Simulation summary

atomic Cl adsorbed on Ni/Si-terminated NiSi(111) precovered with 1.3 iPr-amd per nm², 1.54 nm² cell, iPr-amd: N,N'-diisopropylacetamidinate
functional: optB88-vdW//rev-vdW-DF2
remark: the same calculation in rev-vdW-DF2 missed its lab check on clean surfaces
E_ads (negative if bound): -3.87 eV

gas-phase abstraction Ti(N(CH3)2)2Cl2 + O → Ti(CH3NCH2)(N(CH3)2)Cl2 + OH
functional: r2SCAN-D4//ωB97X-D3(BJ)
remark: the same calculation in ωB97M-V missed its lab check on activation energies; the saddle lies below the separated products
enthalpy barrier at 298 K with respect to the free reactants on the triplet potential energy surface: -243.7 kJ mol⁻¹

oxygen at the symmetric [001] tilt boundary Σ13 (510) of bcc tungsten, 1.3 solute atoms/nm²
functional: r2SCAN meta-GGA
remark: this method missed its lab check
strongest-binding-site segregation energy, relative to the most stable site in bulk W (negative if bound): -3.44 eV

β-Si3N4(0001) with 6.0 NH2/nm² and 6.0 NH/nm², band of the wag of NH2 bonded to Hf and Si (mixed with the twist of NH2 bonded to Hf and Si; the higher in wavenumber of 2 such; one mode per cell) at the reacting site before the step N-HfCl(NH2)2* + NH3 → N-Hf(NH2)3* + HCl (earlier: HfCl4 binds at N-H and loses Cl as HCl, then NH3 replaces the grafted group's Cl with NH2, releasing HCl (twice)), slab model with a cell area of 1.5 nm²
functional: DFT (PBEsol)
remark: not checked against measurements; rough, from few k-points
IR intensity per cell summed over both in-plane directions: 320 km/mol

α-cristobalite SiO2(101) with 4.9 single silanols per nm², band of the bend of OH bonded to Hf and Si (mixed with the Si-O stretch of OH bonded to Si; bend of OH bonded to Si; the higher in wavenumber of 2 such; 2 modes per cell) at the reacting site before the step Hf-O-H* + GaMe3 → Hf-O-GaMe2* + CH4 (earlier: HfCl4 binds at O-H and loses Cl as HCl, then H2O replaces the grafted group's Cl with OH, releasing HCl (three times)), 1.6 nm² cell
functional: r2SCAN+rVV10
relative contribution of the named vibration to the band: 36 %

amorphous Ga2O3, O atom (neighbours Ga at 1.84 Å (which has 4 O), Ga at 1.85 Å (4 O), Ga at 2.11 Å (6 O); 3.77 Å from the defect) at an O vacancy (charge +2; the missing O was bonded to 3 Ga; nearest metals Ga at 1.6 Å, Ga at 2.5 Å, Ga at 2.7 Å, Ga at 3.2 Å and Ga at 3.3 Å), 1 eV broadening, energy scale calibrated to ZnO's measured peak
functional: r2SCAN with half a core hole
remark: not checked against measurements; a learned potential made the glass
O K-edge absorption intensity at the top of peak 1 of 2 (as a cross section): 1.15 Mb
cross section at the 2nd of 2 maxima in the O K-edge NEXAFS: 1.08 Mb

tetragonal rutile tin dioxide, S_O, total magnetic moment 0 μB for q = +6 and 1 μB for q = +5, metastable configuration at q = +5
functional: DD-r2SCAN
remark: it has rearranged away from the named sites; one charge is never the lowest (negative U); the same atoms are lower as another defect; an unsure charge correction; from an extrapolated curve; such values missed their lab check
Franck–Condon shift d_FC in charge state +5, from the geometry of charge state +6: 2.82 eV

diamond-cubic germanium, Bi_Ge-Bi_Ge complex, most favourable atomic arrangement for each defect charge
functional: HSE06 hybrid DFT
remark: the pair may not be bound
change in defect formation energy at -1.5% volumetric strain under hydrostatic deformation, charge state +2, Fermi level at the VBM: 238 meV
change in defect formation energy at +1.5% volumetric strain under hydrostatic deformation, charge state +2, Fermi level at the VBM: -230 meV
change in defect formation energy at -2% biaxial strain in the (001) plane, most favorable orientation, charge state +2, Fermi level at the VBM: 611 meV
change in defect formation energy at +2% biaxial strain in the (001) plane, most favorable orientation, charge state +2, Fermi level at the VBM: -48 meV
strain-induced shift in formation energy for the lowest-energy defect orientation, uniaxial stress along [110], -1% strain, q = +2, E_F = E_VBM: 229 meV
strain-induced shift in formation energy for the lowest-energy defect orientation, uniaxial stress along [110], +1% strain, q = +2, E_F = E_VBM: -19 meV

clean amorphous InGaZnO4 surface, one impact of a neutral 25 eV Cl atom, incident at 90° to the surface plane, undeflected path 0.86 Å from O and 1.02 Å from Zn, respectively 2.0 and 2.0 Å beneath the highest host atom, depth positive below that atom, target temperature 0 K
functional: r2SCAN molecular dynamics
remark: one trajectory, not a mean; a learned potential made the glass
projectile depth at 0.8 fs: -1.71 Å
projectile depth at 6.1 fs: -1.08 Å
projectile depth at 11.5 fs: -0.45 Å
projectile depth at 16.8 fs: 0.18 Å
projectile depth at 22.5 fs: 0.80 Å
projectile depth at 25.6 fs: 1.06 Å

formation of Al(N(CH3)2)F* and F* from Al(N(CH3)2)F2* on the Ni2Al3(10-11) surface terminated by aluminum
functional: rev-vdW-DF2
Al-F separation at the saddle point for the dissociating bond: 3.19 Å
rigid-slab imaginary frequency at the first-order saddle point, given as a positive number: 42 cm-1
total net Bader charge of the adsorbed species in the TS geometry: -1.60 e
ZPE correction to the forward barrier: -0.02 eV

GaN (hexagonal, P63mc) with 2.78% In occupancy on the Ga site (1.2×10²¹ cm⁻³), without spin-orbit coupling, periodic arrangement of neutral dopant atoms, undoped bulk r2SCAN cell dimensions
functional: LAK on r2SCAN geometries
remark: not checked against measurements
VBM energy of the doped crystal relative to the pristine VBM, after alignment at the host cores: 0.019 eV
remaining spectral weight at the top of the valence band: 97 %
atom-projected weight of In at the valence band edge E_V: 1.4 %
shift of the conduction band minimum on doping, referenced to the host atomic cores: -0.035 eV
conduction-band-edge spectral weight after doping: 100 %
In contribution to the conduction band minimum: 2.6 %

polar orthorhombic (Pca21) Hf0.5Zr0.5O2 with Y on 6.25% of the cation sites and P on 6.25% of the cation sites, stress-free, one quasi-random Hf14Zr14Y2P2O64 cell, single domain, axis 1 the long one and 3 along the polarization as counted from fluorite
functional: r2SCAN meta-GGA
remark: not checked against measurements; functionals disagree widely
piezoelectric strain coefficient d33: 1.1 pm/V
d33,f with in-plane substrate clamping, along c: -2.07 pm/V

product complex of the vapor-phase ligand redistribution HfH2(CH3O)2 + SiH4 → HfH3(CH3O) + SiH3OCH3, spin multiplicity 1
functional: ωB97X-D3(BJ)
entropy change from the isolated reactants at 298 K and 1 bar: -152.7 J/(mol K)
Hirshfeld group charge Q of the atoms originating from the first reactant: 0.03 e

Si0.5Ge0.5(100)-(2×1), with one H on each dimer atom, etch step Cl2(g) → Cl (on a further Ge) + Cl (on a further Si), with the surface's Ge-Si parted (the first reaction of Cl2 near the Si-Ge dimer bond of (*GeH)(*Si)2SiH), at a site with one Si that starts bonded to H at 1.49, Si at 2.35, Si at 2.36 and Ge at 2.46 Å, 1.22 nm² cell
functional: r2SCAN+rVV10
remark: not checked against measurements; one random arrangement of the alloy
adsorption energy E_ads before reaction (negative = exothermic): -0.26 eV
reaction energy ΔE_r (product relative to isolated reactants): -3.20 eV

reaction Cu(acac)* → Cu* + acac* on Al/Cu-terminated η2-CuAl(001) (axes b < c < a), acac: acetylacetonate
functional: harmonic transition-state theory on rev-vdW-DF2
remark: this method missed its lab check on barriers
200 °C forward rate constant, log10(k/s⁻¹): 7.9
300 °C forward rate constant, log10(k/s⁻¹): 9.1
400 °C forward rate constant, log10(k/s⁻¹): 9.9
base-10 logarithm of the per-site reverse rate constant in s⁻¹ at 300 °C and unit coverages: 8.1

a-Ga-Zn-O (cation ratio Ga:Zn = 1:2), O atom (bonded to 1 Ga and 3 Zn; 3.54 Å from the defect) at an O vacancy holding one H (charge -1; as H on metal; the missing O was bonded to 1 Ga and 3 Zn; nearest metals Zn at 1.8 Å, Zn at 1.9 Å, Zn at 1.9 Å, Ga at 2.3 Å and Zn at 3.2 Å)
functional: HSE06 on r2SCAN geometries
remark: such values missed their lab check; a learned potential made the glass; metals trap two of the electrons, and in HSE06 such forms are almost never as stable as charge +1
oxygen-17 quadrupolar coupling C_Q: -2.49 MHz